DFT results

cubic In2ZnS4, S_In center, in the growth environment that most promotes this defect
functional: r2SCAN with HSE06 band edges
E_form (EF at midgap): 2.28 eV

hexagonal potassium niobium sulfide KNbS2 in P63/mmc, #194, Br_S center
functional: r2SCAN with HSE06 band edges
(+1/0) level relative to the valence band maximum: 0.85 eV
(+1/0) level's depth below the conduction band minimum: 0.44 eV

ZnMoTeO6 in P21212, N on O's site, site 4c at 0.24 0.18 0.21
functional: r2SCAN+rVV10 with HSE06 band edges
remark: further charges may be stable
zero-phonon line energy E_ZPL for capture of an electron by the defect with charge 0: 2.80 eV
structural relaxation energy after a defect of charge 0 captures an electron: 0.82 eV
avg. phonon energy (e⁻ capture at q = 0): 59 meV
lower limit of the Huang-Rhys parameter for electron capture at q = 0: 13.9
classical electron capture barrier for charge state 0: 1.18 eV
Eem (radiative e⁻ capture, initial charge 0): 1.97 eV

wurtzite-stannite MgCu2SiSe4, Vac_Se× center, Wyckoff position 2a at (0, 0.7, 0.34), Se-rich limit
functional: r²SCAN
formation energy without structural relaxation: 3.81 eV
ΔM_tot: 0.0 μB

tetragonal ordered In0.5Al0.5P in P-4m2, #115, Cr_In center
functional: r2SCAN with HSE06 band edges
zero-phonon line energy E_ZPL for capture of a hole by the defect with charge -1: 1.27 eV
relaxation energy for hole capture in charge state -1: 0.15 eV
mean phonon energy ħω for hole capture at q = -1: 37 meV
lower-bound estimate of the Huang–Rhys parameter S for hole trapping in charge state -1: 4.0
classical energy barrier for hole capture by multiphonon emission at charge -1: 2.17 eV
peak emission energy Eem for hole capture at charge -1 (if radiative): 1.12 eV

monoclinic Zn2VO7P(010) surface in Cm, #8, terminated by Zn over O
functional: r²SCAN
filled surface-state level above Ev: 0.22 eV
tensile surface stress τ averaged over in-plane directions: 0.2 N/m

orthorhombic bismuth copper platinum sulfide BiCuPtS3 in P212121, #19, Vac_Bi center, in the growth environment that most promotes this defect
functional: r2SCAN with HSE06 band edges
E_form (EF at midgap): 1.89 eV

VSe in P63/mmc, (11-20) surface, ending in Se over V, from the bulk band edges
functional: r²SCAN
valence band maximum below the vacuum level: 4.94 eV

rock-salt BaSe in Fm-3m, interstitial Li, in the growth that favours it most
functional: r2SCAN+rVV10 with HSE06 band edges
energy of formation for net charge +1 with the electron chemical potential at the VBM: -1.98 eV
energy of formation for net charge 0 with the electron chemical potential at the VBM: 0.79 eV

orthorhombic sodium aluminum fluoride NaAlF4(010) surface in Cmcm, #63, terminated by Na over 2 F
functional: r²SCAN
filled surface-state level above Ev: 0.20 eV
tensile surface stress τ averaged over in-plane directions: 0.0 N/m

orthorhombic BeSiN2, Si_i center
functional: r2SCAN with HSE06 band edges
remark: further charges may be stable
number of unpaired electrons in the +4 charge state: 0.00
number of unpaired electrons in the +2 charge state: 0.00
number of unpaired electrons in the 0 charge state: 0.00
number of unpaired electrons in the -1 charge state: 1
number of unpaired electrons in the -2 charge state: 0.00

HP-clinoenstatite MgSiO3, Li_Mg center, Wyckoff position 4e at (0, 0.73, 0.25)
functional: r2SCAN with HSE06 band edges
remark: further charges may be stable
number of unpaired electrons in the 0 charge state: 1
number of unpaired electrons in the -1 charge state: 0.00

monoclinic SnMgAsP(010) surface in Cc, #9, terminated by SnAsP over Mg
functional: r2SCAN+rVV10
E_CBM − ESS (lowest unoccupied surface state): 0.21 eV
tensile surface stress τ averaged over in-plane directions: 0.5 N/m

tetragonal Li3NaSiO4 in I41/a, #88, O_i center
functional: r2SCAN with HSE06 band edges
number of unpaired electrons in the +1 charge state: 1
number of unpaired electrons in the 0 charge state: 0.00
number of unpaired electrons in the -1 charge state: 1
number of unpaired electrons in the -2 charge state: 0.00

zircon-type YPO4, Hf_Y center
functional: r2SCAN with HSE06 band edges
(+1/0) level relative to the valence band maximum: 5.95 eV
(+1/0) level's depth below the conduction band minimum: 1.87 eV
(0/-1) level relative to the valence band maximum: 7.42 eV
(0/-1) level's depth below the conduction band minimum: 0.40 eV

monoclinic intermetallic Fe3Ir8(010) surface in C2/m, #12, terminated by Fe3Ir8 over Fe3Ir8
functional: r²SCAN
γ_surf: 2.94 J/m²

CuMg2GaS4 in I-42m, (001) surface, ending in half a plane of CuGa over 2 S, from the bulk band edges
functional: HSE06
conduction band minimum below the vacuum level: 3.36 eV

Ba2AgSb in Fm-3m, Ag vacancy
functional: r2SCAN+rVV10 with HSE06 band edges
(+1/0) level relative to the valence band maximum: 0.47 eV
(+1/0) level's depth below the conduction band minimum: 0.00 eV

Cu in Fm-3m, (110) surface, ending in Cu over Cu
functional: r²SCAN
Δz of surface Cu (positive away from the slab center): -0.08 Å

DyCo0.75Ru0.25Si in Pnma, #62, configurationally random alloy
functional: r²SCAN
average volume per atom: 16.8 Å³ per atom

cubic Ca2Ge, N_Ge center, in the growth environment that most promotes this defect
functional: r2SCAN with HSE06 band edges
E_form (EF at midgap): 1.87 eV

triclinic C24H22Na2O12P4(010) surface in P-1, #2, terminated by O over H, H, C (out of CO) and O, from the bulk band edges
functional: HSE06
conduction band minimum below the vacuum level: 3.32 eV

MgHgSi2P4 in I-4, Tb on Hg's site
functional: HSE06
remark: 4f levels left out
(+1/0) level relative to the valence band maximum: 1.99 eV
(+1/0) level's depth below the conduction band minimum: 0.21 eV

monoclinic ordered SrSe0.2S0.8 in C2/m, #12, Cr_Sr center, crystallographic site 4i, (x, y, z) = (0.2, 0, 0.8)
functional: r2SCAN+rVV10 with HSE06 band edges
(+1/0) level relative to the valence band maximum: 1.57 eV
(+1/0) level's depth below the conduction band minimum: 1.72 eV
(0/-1) level relative to the valence band maximum: 2.59 eV
(0/-1) level's depth below the conduction band minimum: 0.70 eV